Simulation summary

LAK on r²SCAN geometries run on low-density a-InGaZnO4 (ρ = 5.53 g/cm³), O atom (bonded to 3 Ga; 3.27 Å from the defect) at an O vacancy (charge +2; the missing O was bonded to 2 In and 1 Ga; nearest metals In at 2.2 Å, Ga at 2.3 Å, In at 2.4 Å, In at 3.3 Å and Ga at 3.6 Å) (remark: such values missed their lab check; a learned potential made the glass) finished: quadrupole coupling C_Q of ¹⁷O = 4.47 MHz